| compound | system | method | remark | result |
|---|---|---|---|---|
| anatase (titanium dioxide) | F in an interstitial position | DFT-r2SCAN | - | Bader charge of the F atom (defect charge -1) -0.73 e |
| the gas-phase reaction Pt(PMe3)2 → Pt(PMe3) + PMe3 | - | PBE0-D3(BJ) | - | Pt-P distance to the leaving ligand in the reactant 2.228 Å; total Wiberg-Mayer bond order to the leaving ligand 0.62; relaxed force constant of the bond that breaks 206 N/m; Bader charge on the leaving ligand in the reactant 0.27 e; electronic dissociation energy to unrelaxed fragments 247 kJ/mol |
| tetragonal (P42/nmc) HfO2 doped with Mo on 12.5% of the cation sites and charge-compensating vacancies on 6.25% of the cation sites | zero external stress, random alloy modelled by one Hf26Mo4O64 SQS | r2SCAN+rVV10 | this method missed its lab check; the tetragonal cell is distorted, and is tetragonal only on average | mean static permittivity (at fixed strain) 34.5; lowest principal static permittivity (at fixed strain) 20.0; middle principal static permittivity (at fixed strain) 37.9; highest principal static permittivity (at fixed strain) 45.6 |
| gas-phase reaction Pt(MeCp)(CH3)3 → Pt(CH3)2 + cyclo[C(CH3)CHCH(CH3)CHCH] | - | transition-state theory on ωB97M-V//PBE0-D3(BJ) with Lindemann falloff | this method missed its lab check on main-group rates | log10 of the rate constant in s⁻¹ (300 °C, in 100 Pa of N2) -5.0 |